Calculated properties

VCr3 (Fm-3m, no. 225) was studied in HSE06, where its calculated band-gap energy equals 0.00 eV.

AgIrCuAl3 (P2/m) (on the lattice of RuIrCuAl3) was studied in PBEsol, where its calculated band-gap energy equals 0.00 eV.

Within PBE0@PBE, KNO3 (R3m, no. 160) is found to have a calculated band-gap energy of 5.97 eV.

MgZnSe2 (P-4m2) (at 2 GPa) was studied in HSE06, where its calculated band-gap energy equals 3.03 eV.

RbPCl6 (C2/m, no. 12) was studied in r2SCAN, where its calculated band-gap energy equals 2.08 eV.

Ga2Se2Te (I4_1md, no. 109) (+1% [001] uniaxial strain, lateral dimensions fixed) was studied in r2SCAN-L, where its calculated band-gap energy equals 1.95 eV.

Within LDA, ScNiAs (F-43m, no. 216) (-1.5% biaxial (001) strain at constant perpendicular cell length) is found to have a calculated band-gap energy of 0.49 eV.

Within HSE06, ordered Si0.5Ge0.25Sn0.25 (R3m, no. 160) (4 GPa) is found to have a calculated band-gap energy of 0.38 eV.

Within HSE06, YGaO2Se (P4mm, no. 99) is found to have a calculated band-gap energy of 2.14 eV.

Within r2SCAN, Sc6AlGaSi4 (C2/m, no. 12) is found to have a calculated band-gap energy of 0.00 eV.

LuPb (Cmcm) (on the lattice of ScPb) was studied in HISS, where its calculated band-gap energy equals 0.00 eV.

YScAl2N4 (C2/m) (+3% biaxial strain in the (001) plane) was studied in HSE06, where its calculated band-gap energy equals 1.84 eV.